Relaxed structures from a DFT study of an N vacancy near the interface of SiO2 on GaN(1-100)

They can include metastable forms and reference structures, such as a clean host or a free molecule. Learned potentials proposed many of the starting structures, and made any amorphous part.

A periodic cell (Ga80H4N79O70Si35, charge +3), relaxed in r2SCAN:
268
Lattice="12.7344 0 0 0 10.3688 0 -0.7418 0.9081 25.2844" pbc="T T T"
N 10.897 4.701 0.404
Ga 10.91 2.731 0.565
Ga 1.412 2.795 0.65
N 1.404 4.749 0.643
N 4.583 4.838 0.615
Ga 10.939 7.942 0.618
Ga 1.401 8.046 0.583
N 10.86 9.891 0.632
N 1.47 10.032 0.587
N 7.715 4.61 0.683
Ga 7.743 8.02 0.665
Ga 4.602 2.884 0.772
Ga 4.559 8.065 0.778
N 4.63 10.014 0.814
Ga 7.736 2.7 0.916
N 7.704 9.984 0.889
Ga 12.483 5.432 1.41
Ga 12.527 0.241 1.452
Ga 9.335 5.367 1.495
Ga 2.983 5.486 1.545
N 12.519 2.191 1.558
Ga 6.177 5.429 1.621
N 9.351 7.312 1.612
N 12.553 7.378 1.579
Ga 9.352 0.212 1.689
Ga 2.994 0.283 1.658
N 2.987 2.234 1.666
N 9.411 2.156 1.712
N 2.926 7.423 1.666
N 6.168 7.371 1.672
Ga 6.155 0.269 1.811
N 6.118 2.207 1.821
N 12.512 4.793 3.331
Ga 12.517 2.826 3.377
N 2.991 4.811 3.411
N 9.338 4.775 3.399
Ga 9.346 7.982 3.429
Ga 12.536 8.021 3.391
N 12.532 9.98 3.365
Ga 9.369 2.821 3.49
Ga 2.981 2.854 3.469
N 6.16 4.808 3.487
Ga 2.956 8.037 3.472
Ga 6.165 8.008 3.492
N 9.355 9.935 3.514
N 2.974 9.991 3.489
Ga 6.155 2.858 3.581
N 6.155 9.955 3.602
Ga 1.382 5.444 4.237
Ga 10.926 5.433 4.248
Ga 10.965 0.236 4.336
Ga 1.36 0.262 4.327
Ga 7.773 0.237 4.428
Ga 4.549 0.258 4.432
N 1.361 2.217 4.37
N 7.782 2.196 4.446
N 10.968 2.193 4.403
Ga 7.768 5.433 4.365
Ga 4.56 5.454 4.372
N 1.359 7.385 4.409
N 4.546 7.397 4.419
N 7.77 7.375 4.416
N 10.963 7.373 4.384
N 4.542 2.212 4.454
Ga 1.385 2.831 6.186
Ga 10.927 2.825 6.207
N 1.391 4.796 6.174
N 4.561 4.81 6.237
N 7.773 4.799 6.235
N 10.927 4.79 6.192
Ga 4.567 8.038 6.239
Ga 7.75 8.029 6.232
Ga 10.916 8.044 6.195
Ga 1.416 8.054 6.214
N 1.382 9.992 6.202
N 10.943 9.98 6.212
Ga 7.764 2.843 6.251
Ga 4.564 2.855 6.252
N 4.55 9.985 6.27
N 7.763 9.977 6.273
Ga 12.529 5.575 6.735
Ga 2.964 0.265 7.147
Ga 9.354 0.256 7.145
N 2.951 2.22 7.149
N 12.522 2.2 7.138
Ga 6.17 5.447 7.129
Ga 2.975 5.469 7.114
Ga 9.347 5.454 7.137
Ga -0.204 10.56 7.109
N 6.166 2.211 7.166
N 9.364 2.214 7.19
N -0.195 7.4 7.204
N 2.962 7.407 7.2
N 6.154 7.394 7.172
N 9.367 7.393 7.16
Ga 6.155 10.623 7.151
Ga -0.232 2.383 8.988
Ga 2.973 2.834 8.962
Ga 6.166 2.84 8.987
Ga 9.328 2.831 9.018
N 2.949 4.806 8.962
N 6.17 4.798 8.982
N 9.362 4.794 8.999
Ga 6.148 8.04 9.001
Ga 9.339 8.05 8.969
Ga 3 8.072 9.03
N -0.207 9.99 9
N 2.967 10 8.99
N 6.147 9.986 8.987
N 9.344 9.989 8.992
Ga -0.174 8.016 9.065
N 1.387 2.181 9.886
N 4.562 2.208 9.875
Ga 4.606 5.463 9.89
N 7.769 7.369 9.874
Ga 4.565 10.616 9.923
Ga 7.725 10.642 9.893
N 7.743 2.231 9.964
N 10.916 2.208 9.972
Ga 7.713 5.423 9.956
N 4.552 7.405 9.987
N 10.954 7.39 9.982
Ga 1.415 10.531 9.981
Ga 10.907 10.559 9.952
Ga 1.698 5.61 10.103
N 1.418 7.462 10.097
Ga 10.588 5.554 10.192
Ga 1.368 2.865 11.677
Ga 4.549 2.856 11.684
N 1.329 4.834 11.736
N 4.544 4.822 11.688
Ga 7.77 8.053 11.67
N 4.528 9.976 11.736
N 7.721 9.995 11.687
Ga 7.7 2.844 11.837
Ga 10.933 2.845 11.834
N 7.781 4.792 11.81
N 1.383 9.951 11.802
N 10.942 9.97 11.765
N 10.892 4.799 11.866
Ga 4.576 8.047 11.868
Ga 10.965 8.037 11.854
Ga 1.423 8.056 12.137
N 2.945 2.24 12.533
N -0.171 2.163 12.631
N 6.246 7.348 12.619
Ga 9.303 10.601 12.639
N 6.08 2.156 12.726
N 9.325 2.164 12.668
Ga 3.021 5.44 12.739
Ga 6.136 5.4 12.681
N 9.317 7.429 12.677
Ga -0.207 10.569 12.748
Ga 6.131 10.562 12.692
Ga -0.224 5.399 12.823
Ga 2.979 10.633 12.759
Ga 9.28 5.458 12.917
N -0.243 7.337 12.95
N 3.092 7.386 13.132
H 9.35 2.44 13.655
Si 2.879 2.854 14.195
O 2.817 4.444 14.184
O 5.966 4.422 14.189
O 6.09 9.545 14.2
O 9.151 9.787 14.223
H 2.903 10.277 14.228
Si 0.02 2.756 14.292
O -0.19 4.341 14.279
Si 6.363 7.975 14.283
Si 9.207 8.195 14.304
O -0.213 9.618 14.298
Si 5.757 2.846 14.351
O 9.478 4.996 14.631
Si 12.15 8.087 14.588
O 1.494 2.269 14.788
O 4.268 2.365 14.829
O 5.202 7.068 14.944
O 7.82 7.592 14.904
O 11.614 1.91 15.047
Si 3.633 7.498 14.962
O 10.598 7.761 14.967
O 6.692 2.143 15.413
O 3.705 8.939 15.713
O 0.166 7.369 15.797
O 2.845 6.447 15.879
Si 9.362 4.677 16.223
O 7.896 4.105 16.532
Si 11.355 2.242 16.622
O 10.39 3.507 16.63
Si 7.275 2.659 16.839
O 8.257 1.433 17.115
O 0.047 2.65 17.238
O 9.626 5.87 17.261
Si 3.903 9.183 17.338
O 10.767 0.974 17.412
Si 0.102 7.591 17.432
Si 2.79 6.412 17.529
O 0.407 9.173 17.578
O 2.794 10.308 17.682
O 1.247 6.585 17.975
O 3.638 7.714 17.983
O 5.3 9.638 18.028
O 6.279 2.888 18.061
Si 9.345 1.027 18.202
O 3.434 5.089 18.18
O 11.471 7.304 18.214
Si 1.434 9.994 18.511
Si 10.12 6.529 18.654
Si 0.427 2.497 18.81
O 9.003 9.977 18.802
O 0.81 0.966 19.108
O 1.627 3.481 19.095
O 8.923 7.475 19.168
O 9.387 2.2 19.317
Si 3.103 3.994 19.348
O 4.133 2.762 19.363
Si 5.72 2.529 19.529
Si 5.631 9.832 19.64
O 11.912 2.936 19.709
O 1.818 8.987 19.686
O 6.046 1.001 19.892
O 10.45 5.572 19.936
Si 8.539 8.868 19.866
O 6.928 8.95 20.084
Si 10.581 2.368 20.408
O 4.3 9.531 20.533
O 6.367 3.426 20.719
O 3.151 4.621 20.826
Si 2.906 8.74 20.835
O 10.903 0.885 20.935
O 3.277 7.188 20.871
O 8.168 5.316 21.154
O 5.481 5.838 21.213
O 9.42 9.077 21.227
Si 9.765 5.047 21.317
O 10.078 3.463 21.478
Si 6.684 4.79 21.52
Si 3.879 5.866 21.507
O 12.059 8.955 21.77
Si 10.72 9.889 21.778
O 2.068 9.104 22.16
O 10.353 5.735 22.702
Si 0.582 9.256 22.779
O 3.489 5.792 23.094
O 0.32 10.847 23.103
O 6.686 4.681 23.152
O 10.545 10.412 23.299
O 2.639 0.883 23.831
O 8.224 11.038 23.811
O 8.275 6.611 23.946
O 5.439 11.065 23.875
Si 9.882 6.461 24.071
O 5.636 6.84 24.135
Si 1.103 1.28 24.228
Si 6.898 5.858 24.223
O 0.54 8.401 24.155
Si 9.759 1.034 24.255
O 0.79 2.843 24.345
Si 4.043 6.629 24.339
O 10.108 2.598 24.351
O 10.459 7.913 24.359
H 7.069 8.728 24.446
Si 6.872 1.17 24.518
Si 4.041 1.301 24.473
O 4.091 2.896 24.526
O 3.463 8.101 24.514
O 6.969 2.742 24.646
H 0.696 5.996 24.959

A periodic cell (Ga80H4N79O70Si35, net moment 1 μB), relaxed in r2SCAN:
268
Lattice="12.7344 0 0 0 10.3688 0 -0.7418 0.9081 25.2844" pbc="T T T"
N 10.907 4.717 0.418
Ga 10.917 2.745 0.599
N 4.587 4.853 0.63
Ga 1.403 8.057 0.607
N 10.862 9.904 0.647
N 1.473 10.047 0.602
Ga 1.415 2.809 0.69
N 7.731 4.625 0.705
N 1.406 4.762 0.672
Ga 10.945 7.949 0.651
Ga 7.753 8.029 0.695
Ga 4.604 2.896 0.807
Ga 4.562 8.073 0.803
N 4.633 10.028 0.83
N 7.711 9.998 0.907
Ga 7.746 2.713 0.955
Ga 12.53 0.252 1.5
Ga 12.493 5.439 1.476
N 12.522 2.203 1.581
Ga 9.358 5.375 1.559
Ga 2.981 5.494 1.593
N 9.356 7.323 1.63
N 12.56 7.391 1.591
Ga 9.36 0.224 1.729
Ga 2.995 0.296 1.695
N 2.991 2.246 1.688
N 9.42 2.17 1.736
Ga 6.185 5.44 1.654
N 2.932 7.436 1.672
N 6.173 7.383 1.683
Ga 6.16 0.279 1.84
N 6.123 2.218 1.836
Ga 12.521 2.839 3.422
N 2.988 4.824 3.431
N 9.379 4.789 3.441
N 12.52 4.801 3.355
Ga 12.542 8.023 3.427
N 12.534 9.988 3.378
Ga 9.387 2.836 3.533
Ga 2.975 2.868 3.509
N 6.173 4.813 3.493
Ga 2.954 8.039 3.5
Ga 6.172 8.011 3.522
Ga 9.365 7.981 3.468
N 9.364 9.94 3.531
N 2.973 9.996 3.502
Ga 6.161 2.864 3.61
N 6.159 9.959 3.612
Ga 1.369 5.446 4.334
Ga 10.973 0.242 4.389
Ga 1.359 0.267 4.374
N 1.363 2.22 4.389
N 7.786 2.196 4.45
N 10.976 2.201 4.43
Ga 7.788 5.432 4.395
Ga 10.981 5.434 4.383
Ga 4.566 5.455 4.395
N 1.368 7.397 4.412
N 4.553 7.399 4.42
N 7.775 7.376 4.42
N 10.97 7.382 4.393
Ga 7.78 0.237 4.456
Ga 4.549 0.26 4.458
N 4.547 2.213 4.457
Ga 1.365 2.849 6.231
N 1.403 4.799 6.176
N 4.586 4.804 6.229
N 7.789 4.788 6.233
Ga 1.385 8.045 6.245
Ga 10.963 8.024 6.233
N 1.367 10 6.218
N 10.957 9.98 6.229
Ga 7.775 2.834 6.274
Ga 4.56 2.852 6.273
Ga 10.954 2.853 6.261
N 11.012 4.811 6.267
Ga 4.559 8.027 6.263
Ga 7.769 8.014 6.259
N 4.55 9.976 6.273
N 7.764 9.964 6.278
N 2.957 2.204 7.141
Ga 2.981 5.444 7.123
Ga 6.187 5.429 7.149
Ga -0.207 0.257 7.176
N 6.167 2.199 7.164
N 9.362 2.189 7.188
N 12.52 2.228 7.199
Ga 9.386 5.42 7.16
Ga -0.098 5.472 7.236
N -0.19 7.423 7.193
N 2.964 7.399 7.195
N 6.159 7.38 7.165
N 9.376 7.369 7.151
Ga 2.953 10.624 7.16
Ga 6.155 10.611 7.162
Ga 9.367 10.601 7.164
N 2.979 4.791 8.947
Ga 2.942 2.841 8.961
Ga 6.151 2.837 8.993
Ga 9.311 2.81 9.03
Ga 12.405 2.884 9.04
N 6.174 4.79 8.988
N 9.338 4.76 8.995
Ga 2.962 8.043 9.05
Ga 6.148 8.013 9.003
Ga 9.382 7.975 8.987
N 9.342 9.933 8.99
N -0.222 9.963 8.998
N 2.944 9.989 8.99
N 6.136 9.961 8.983
Ga -0.173 8.018 9.055
N 1.323 2.205 9.834
Ga 1.336 5.494 9.76
N 4.546 2.184 9.861
Ga 10.956 5.284 9.94
Ga 4.562 5.444 9.866
Ga 7.765 5.395 9.944
N 7.767 7.344 9.86
N 10.98 7.279 9.935
Ga 1.357 10.594 9.931
Ga 4.543 10.596 9.907
Ga 7.73 10.605 9.878
Ga 10.921 10.568 9.921
N 10.861 2.136 9.982
N 7.713 2.193 9.96
N 4.551 7.393 9.973
N 1.412 7.43 10.077
Ga 1.344 2.881 11.611
N 1.313 4.846 11.606
Ga 7.765 8.021 11.644
Ga 4.532 2.843 11.657
N 4.547 4.801 11.666
N 10.934 9.905 11.73
N 4.518 9.959 11.727
N 7.706 9.964 11.677
Ga 7.692 2.816 11.823
Ga 10.905 2.818 11.804
N 7.768 4.759 11.801
N 10.88 4.763 11.819
Ga 4.564 8.025 11.84
Ga 10.956 7.953 11.761
N 1.373 9.939 11.755
Ga 1.406 8.016 12.01
N 2.919 2.232 12.498
N -0.183 2.131 12.606
Ga 2.944 5.422 12.582
Ga 6.127 5.374 12.65
N 6.238 7.328 12.605
N 9.312 7.399 12.646
Ga 9.313 10.554 12.596
N 6.062 2.135 12.729
N 9.306 2.119 12.668
Ga -0.224 5.357 12.72
Ga -0.219 10.528 12.691
Ga 6.118 10.539 12.671
Ga 2.944 10.621 12.715
Ga 9.319 5.423 12.817
N -0.244 7.306 12.901
N 3.086 7.363 13.096
H 9.327 2.383 13.655
Si 2.853 2.88 14.135
O 2.797 4.467 14.087
Si 0.015 2.753 14.234
O -0.195 4.336 14.228
O 5.976 4.412 14.184
O 6.085 9.528 14.194
O 9.155 9.753 14.197
H 2.887 10.294 14.194
Si 5.728 2.843 14.33
Si 6.364 7.955 14.254
Si 9.213 8.157 14.256
O -0.232 9.598 14.269
Si 12.147 8.056 14.509
O 9.461 5.028 14.593
O 1.485 2.295 14.775
O 4.23 2.398 14.813
O 5.2 7.065 14.941
Si 3.619 7.458 14.883
O 7.82 7.579 14.886
O 10.602 7.729 14.938
O 11.624 1.928 15.05
O 6.622 2.144 15.446
O 3.665 8.896 15.679
O 2.853 6.417 15.85
O 0.168 7.364 15.75
Si 9.349 4.709 16.166
O 7.888 4.125 16.495
Si 11.359 2.296 16.599
O 10.382 3.55 16.618
Si 7.25 2.699 16.823
O 8.234 1.478 17.135
O 0.037 2.708 17.254
O 9.585 5.88 17.253
Si 3.891 9.155 17.283
O 10.765 1.037 17.415
Si 0.097 7.577 17.37
Si 2.786 6.402 17.483
O 0.398 9.157 17.563
O 2.793 10.289 17.657
O 1.243 6.578 17.937
O 3.629 7.7 17.967
O 5.286 9.624 17.991
O 6.293 2.966 18.08
Si 9.346 1.084 18.197
O 3.42 5.086 18.17
O 11.476 7.284 18.177
Si 1.431 9.98 18.48
Si 10.112 6.542 18.625
Si 0.427 2.498 18.807
O 9.017 10.033 18.812
O 0.8 0.956 19.068
O 1.642 3.453 19.128
O 8.941 7.519 19.149
O 9.392 2.248 19.326
O 4.15 2.799 19.402
Si 3.102 4.016 19.355
Si 5.738 2.559 19.532
Si 5.627 9.847 19.591
O 11.935 2.939 19.741
O 1.82 8.991 19.673
O 6.054 1.016 19.835
O 10.436 5.603 19.931
Si 8.548 8.906 19.852
O 6.931 8.976 20.049
Si 10.584 2.398 20.419
O 4.3 9.569 20.503
O 6.389 3.418 20.751
O 3.128 4.673 20.822
Si 2.91 8.775 20.826
O 10.885 0.912 20.947
O 3.311 7.233 20.902
O 8.166 5.335 21.16
O 5.481 5.827 21.221
O 9.416 9.103 21.225
Si 9.768 5.085 21.325
O 10.09 3.5 21.485
Si 6.692 4.793 21.546
Si 3.882 5.891 21.527
O 12.06 8.996 21.778
Si 10.711 9.917 21.795
O 2.066 9.157 22.141
O 10.358 5.771 22.706
Si 0.587 9.302 22.79
O 3.491 5.809 23.109
O 0.325 10.891 23.113
O 6.7 4.687 23.171
O 10.539 10.439 23.31
O 2.641 0.906 23.847
O 8.224 11.062 23.825
O 8.281 6.612 23.941
O 5.441 11.094 23.891
Si 9.888 6.476 24.101
O 5.644 6.832 24.134
O 0.556 8.443 24.156
Si 9.758 1.052 24.288
Si 1.106 1.304 24.262
Si 6.911 5.862 24.255
O 10.106 2.616 24.368
O 0.797 2.868 24.369
Si 4.051 6.639 24.367
O 10.448 7.939 24.367
Si 6.875 1.189 24.55
Si 4.042 1.32 24.504
O 4.086 2.916 24.547
O 3.49 8.121 24.516
H 7.066 8.742 24.471
O 6.972 2.761 24.673
H 0.693 6.008 24.99

A periodic cell (Ga80H4N79O70Si35, charge -1), relaxed in r2SCAN:
268
Lattice="12.7344 0 0 0 10.3688 0 -0.7418 0.9081 25.2844" pbc="T T T"
N 10.901 4.697 0.411
Ga 10.915 2.722 0.592
N 4.579 4.832 0.636
Ga 1.401 8.032 0.616
N 10.863 9.881 0.639
N 1.476 10.023 0.6
Ga 1.415 2.784 0.69
N 7.716 4.608 0.7
N 1.407 4.737 0.672
Ga 10.943 7.926 0.653
Ga 7.747 8.009 0.698
Ga 4.602 2.873 0.805
Ga 4.556 8.051 0.815
N 4.631 10.005 0.827
Ga 7.74 2.692 0.938
N 7.707 9.978 0.899
Ga 12.531 0.225 1.501
Ga 9.347 5.354 1.549
Ga 12.493 5.41 1.48
N 12.52 2.175 1.567
Ga 2.973 5.468 1.613
N 9.352 7.302 1.623
N 12.556 7.362 1.589
Ga 9.358 0.201 1.723
Ga 2.995 0.271 1.7
N 9.412 2.145 1.712
N 2.992 2.222 1.683
Ga 6.175 5.418 1.667
N 2.927 7.41 1.68
N 6.169 7.361 1.686
Ga 6.159 0.258 1.84
N 6.123 2.198 1.828
N 12.52 4.764 3.348
Ga 12.521 2.801 3.416
N 2.978 4.796 3.445
N 9.36 4.758 3.408
Ga 12.545 7.986 3.432
N 12.542 9.949 3.369
Ga 2.977 2.84 3.508
Ga 9.382 2.806 3.512
N 6.162 4.79 3.499
Ga 2.95 8.009 3.516
Ga 6.172 7.987 3.53
Ga 9.365 7.953 3.47
N 9.363 9.91 3.517
N 2.979 9.966 3.5
Ga 6.161 2.841 3.607
N 6.162 9.936 3.607
Ga 1.363 0.224 4.381
Ga 10.976 0.192 4.383
N 10.965 2.148 4.387
N 1.369 2.18 4.368
N 7.787 2.17 4.436
Ga 1.355 5.407 4.372
Ga 4.554 5.429 4.418
Ga 7.787 5.405 4.394
Ga 10.962 5.396 4.351
N 7.778 7.35 4.418
N 10.97 7.345 4.383
N 1.366 7.358 4.42
N 4.554 7.374 4.425
Ga 4.553 0.236 4.461
Ga 7.785 0.212 4.454
N 4.551 2.19 4.451
Ga 1.372 2.812 6.215
Ga 10.941 2.799 6.215
N 10.94 4.748 6.174
N 1.376 4.763 6.213
N 4.569 4.789 6.25
N 7.784 4.767 6.227
Ga 10.986 7.952 6.245
N 1.381 9.935 6.214
N 10.967 9.914 6.214
Ga 4.565 2.837 6.273
Ga 7.781 2.814 6.266
Ga 1.376 7.968 6.274
Ga 4.563 8.005 6.273
Ga 7.782 7.99 6.263
N 7.776 9.941 6.269
N 4.564 9.955 6.269
N 2.967 2.187 7.129
N 12.515 2.152 7.107
Ga 6.189 5.419 7.146
N 6.177 2.185 7.153
N 9.363 2.157 7.17
Ga 2.951 5.42 7.183
Ga 9.39 5.388 7.16
N -0.186 7.28 7.214
N 9.384 7.341 7.157
N 2.979 7.372 7.206
N 6.17 7.37 7.167
Ga -0.197 10.581 7.155
Ga 2.962 10.603 7.157
Ga 6.169 10.598 7.158
Ga 9.384 10.568 7.158
Ga 12.507 5.271 7.286
Ga -0.244 2.973 8.909
Ga 2.959 2.845 8.959
Ga 6.185 2.842 8.983
Ga 9.351 2.817 9.009
N 3.019 4.8 9.009
N 6.241 4.792 8.973
N 9.42 4.76 8.999
Ga -0.148 7.965 9.045
Ga 6.181 8.017 9.01
Ga 9.422 7.965 8.996
N -0.205 9.918 8.967
N 9.379 9.935 8.99
N 2.991 9.977 8.978
N 6.172 9.966 8.977
Ga 3.001 8.041 9.057
N 1.334 2.134 9.719
N 4.58 2.201 9.845
N 10.947 2.204 9.912
Ga 4.653 5.448 9.885
Ga 7.831 5.397 9.941
N 11.012 7.264 9.946
N 7.802 7.353 9.868
Ga 1.379 10.557 9.891
Ga 4.575 10.619 9.893
Ga 7.763 10.617 9.871
Ga 10.977 10.607 9.887
N 7.748 2.205 9.952
Ga 11.055 5.287 10.026
N 4.6 7.412 9.999
N 1.431 7.485 10.052
Ga 1.817 5.609 10.389
N 0.375 4.569 10.995
Ga 1.178 2.858 11.466
Ga 4.532 2.887 11.637
Ga 7.789 8.051 11.648
N 4.689 4.806 11.685
N 10.948 9.914 11.694
N 1.398 9.954 11.749
N 4.542 10.034 11.721
N 7.717 9.991 11.676
Ga 7.686 2.849 11.817
Ga 10.879 2.848 11.762
N 7.759 4.784 11.79
Ga 10.976 7.962 11.752
N 10.681 4.766 11.865
Ga 4.614 8.107 11.87
Ga 1.466 8.02 12.024
N 2.832 2.346 12.383
Ga 3.054 5.645 12.443
N -0.24 2.09 12.585
N 9.293 2.119 12.636
Ga -0.354 5.32 12.637
N 6.279 7.382 12.643
Ga 9.335 10.568 12.574
N 6.055 2.185 12.747
Ga 6.181 5.425 12.668
N 9.328 7.438 12.659
Ga -0.213 10.512 12.673
Ga 6.137 10.6 12.676
Ga 2.941 10.711 12.683
Ga 9.242 5.456 12.856
N -0.218 7.275 12.877
N 3.203 7.539 13.189
H 9.351 2.393 13.618
O 2.55 4.63 13.852
Si 2.752 3.058 13.987
Si -0.035 2.757 14.182
O -0.309 4.33 14.168
O 6.088 4.486 14.225
O -0.183 9.563 14.244
O 6.136 9.599 14.206
O 9.244 9.796 14.197
H 2.973 10.479 14.185
Si 5.7 2.943 14.324
Si 6.419 8.026 14.283
Si 9.264 8.199 14.26
Si 12.189 8.022 14.485
O 9.369 5.065 14.633
O 1.462 2.401 14.717
O 4.141 2.672 14.7
Si 3.695 7.544 14.918
O 7.874 7.659 14.921
O 10.643 7.727 14.939
O 11.622 1.904 15.039
O 5.279 7.161 15.029
O 6.45 2.174 15.51
O 0.207 7.345 15.741
O 3.688 8.969 15.741
O 2.949 6.451 15.867
Si 9.299 4.698 16.184
O 7.848 4.105 16.545
Si 11.333 2.284 16.574
O 10.344 3.529 16.588
Si 7.186 2.686 16.844
O 8.187 1.461 17.104
O -0.001 2.703 17.253
O 9.565 5.851 17.285
Si 3.9 9.187 17.34
O 10.729 1.023 17.388
Si 0.121 7.558 17.354
Si 2.829 6.418 17.491
O 0.412 9.14 17.566
O 2.798 10.312 17.733
O 1.276 6.573 17.928
O 3.64 7.725 18.016
O 5.295 9.653 18.047
O 6.288 2.932 18.147
Si 9.31 1.085 18.165
O 3.441 5.095 18.197
O 11.498 7.247 18.161
Si 1.414 9.978 18.504
Si 10.121 6.537 18.626
Si 0.403 2.497 18.799
O 8.972 10.051 18.817
O 0.757 0.952 19.073
O 1.632 3.447 19.097
O 8.962 7.535 19.139
O 9.38 2.253 19.292
O 4.127 2.779 19.428
Si 3.089 4.006 19.358
Si 5.713 2.537 19.586
Si 5.622 9.834 19.649
O 11.922 2.949 19.745
O 1.79 8.996 19.708
O 6.028 1.001 19.932
O 10.43 5.611 19.946
Si 8.544 8.907 19.853
O 6.93 8.957 20.084
Si 10.561 2.397 20.398
O 4.293 9.524 20.546
O 6.359 3.407 20.796
O 3.1 4.644 20.837
Si 2.888 8.748 20.846
O 10.865 0.912 20.93
O 3.261 7.197 20.903
O 8.142 5.337 21.155
O 5.452 5.819 21.229
O 9.418 9.099 21.221
Si 9.744 5.079 21.323
O 10.052 3.49 21.467
Si 3.851 5.867 21.537
Si 6.671 4.793 21.559
O 12.057 8.993 21.768
Si 10.711 9.917 21.784
O 2.059 9.125 22.169
O 10.338 5.752 22.708
Si 0.574 9.284 22.799
O 3.47 5.791 23.12
O 0.323 10.874 23.115
O 6.689 4.684 23.179
O 10.541 10.432 23.299
O 2.641 0.884 23.842
O 8.222 11.037 23.82
O 8.269 6.605 23.943
O 5.437 11.068 23.885
Si 9.876 6.461 24.104
O 5.626 6.824 24.13
O 0.53 8.423 24.161
Si 9.755 1.033 24.285
Si 1.107 1.282 24.265
Si 6.897 5.86 24.262
O 10.1 2.598 24.357
O 0.801 2.847 24.366
Si 4.036 6.622 24.378
O 10.438 7.924 24.36
Si 6.871 1.165 24.544
Si 4.04 1.296 24.504
O 4.085 2.893 24.543
O 3.472 8.102 24.526
H 7.051 8.724 24.473
O 6.963 2.739 24.654
H 0.7 5.987 24.992
